Calculated properties

r2SCAN+rVV10 run on MeSH adsorbed on hydroxylated monoclinic ZrO2(-111), with 4.5 bridging OH per nm², coverage 0.75 per nm², intact (remark: at best metastable, as a reacted form is lower in r2SCAN+rVV10) finished: min. d(S–Zr), adsorbate S to surface Zr = 2.85 Å, smallest H-acceptor separation among adsorbate-donated S-H···O hydrogen bonds = 2.20 Å, largest change in d(S–H) from the free to the adsorbed molecule = 0.009 Å, largest change in d(C–H) from the free to the adsorbed molecule = 0.001 Å, largest change in d(S–C) from the free to the adsorbed molecule = 0.000 Å